{"compound": "NbPd6Al intermetallic", "space_group": "P4/mmm, no. 123", "method": "DFT (r2SCAN)", "interband contribution to ε_2 at 3 eV": 18, "interband contribution to ε_2 at 5 eV": 7.1}
{"compound": "nickel gallium phosphide Ni4GaP", "space_group": "Pmc21, no. 26", "method": "DFT (r2SCAN)", "interband contribution to ε_2 at 3 eV": 11, "interband contribution to ε_2 at 5 eV": 8.8}
{"compound": "ScNbMo14", "space_group": "Cmmm", "method": "DFT (r2SCAN)", "interband contribution to ε_2 at 0.5 eV": 84, "interband contribution to ε_2 at 0.75 eV": 52, "interband contribution to ε_2 at 1 eV": 43, "interband contribution to ε_2 at 1.25 eV": 38, "interband contribution to ε_2 at 1.5 eV": 35, "interband contribution to ε_2 at 2 eV": 29}
{"compound": "Er5Mg24 intermetallic", "space_group": "I-43m, no. 217", "method": "DFT (r2SCAN)", "interband contribution to ε_2 at 0.5 eV": 136, "interband contribution to ε_2 at 0.75 eV": 82, "interband contribution to ε_2 at 1 eV": 42, "interband contribution to ε_2 at 1.25 eV": 34, "interband contribution to ε_2 at 1.5 eV": 28, "interband contribution to ε_2 at 2 eV": 15}
{"compound": "TiGaAl2 intermetallic", "space_group": "I4/mmm, no. 139", "method": "DFT (r2SCAN)", "interband contribution to ε_2 at 3 eV": 23, "interband contribution to ε_2 at 5 eV": 19}
{"compound": "LaNiIrGe2", "space_group": "P4/nmm", "method": "DFT (r2SCAN)", "interband contribution to ε_2 at 3 eV": 11, "interband contribution to ε_2 at 5 eV": 9.8}
{"compound": "Ni5GeB2", "space_group": "I4/mcm, no. 140", "method": "DFT (r2SCAN)", "interband contribution to ε_2 at 0.5 eV": 63, "interband contribution to ε_2 at 0.75 eV": 49, "interband contribution to ε_2 at 1 eV": 40, "interband contribution to ε_2 at 1.25 eV": 29, "interband contribution to ε_2 at 1.5 eV": 24, "interband contribution to ε_2 at 2 eV": 17}
{"compound": "NbWNi6 intermetallic", "space_group": "Pmm2, no. 25", "method": "DFT (r2SCAN)", "interband contribution to ε_2 at 3 eV": 30, "interband contribution to ε_2 at 5 eV": 11}
{"compound": "Mg2ZnGa9 intermetallic", "space_group": "P4/mmm, no. 123", "method": "DFT (r2SCAN)", "interband contribution to ε_2 at 3 eV": 6.7, "interband contribution to ε_2 at 5 eV": 1.5}
{"compound": "TiCoIn intermetallic", "space_group": "P-62m, no. 189", "method": "DFT (r2SCAN)", "interband contribution to ε_2 at 3 eV": 16, "interband contribution to ε_2 at 5 eV": 8.0}
{"compound": "yttrium rhodium germanide YRhGe", "space_group": "P-62m, no. 189", "method": "DFT (r2SCAN)", "interband contribution to ε_2 at 0.5 eV": 19, "interband contribution to ε_2 at 0.75 eV": 22, "interband contribution to ε_2 at 1 eV": 33, "interband contribution to ε_2 at 1.25 eV": 27, "interband contribution to ε_2 at 1.5 eV": 18, "interband contribution to ε_2 at 2 eV": 12}
{"compound": "GaV4C2S", "space_group": "P-6m2, no. 187", "method": "DFT (r2SCAN)", "interband contribution to ε_2 at 3 eV": 14, "interband contribution to ε_2 at 5 eV": 14}